Calculated properties

| formula | space group | measured | functional | calculated minimum vertical gap between the valence and conduction bands [eV] | calculated Eg (with SOC) [eV] | calculated density [g/cm³] | signed distance to the hull of all other phases (positive above) [meV/atom] |
|---|---|---|---|---|---|---|---|
| PbAs2O6 | P-31m | density 6.42 g/cm³ (288 K, specific gravity 15/15 C, crystalline salt) | HSEsol | 4.39 | 3.82 | 6.75 | -84 |